First-principles data

Si: silicon with 2 B and 1 N added, and 2 Si removed, in charge state −1, structure 6d9e40 by PBEsol → energy from the start -0.36 eV